Crystal  Space group  Functional  Remark  Electron band mass [m_0]
Al2 Ga1 O6 Sc1  R3m, No. 160  r²SCAN+D3(BJ)  -  0.47
Al2 In1 N5 Sc2  C2/m, No. 12  mTASK  -  0.56
Lu1 Sc1 Te3  Cmc21, No. 36  SOGGA11  doubtful  0.57
Al1 As4 B1 Ga2  P-42m, No. 111  SCAN+rVV10  -  0.22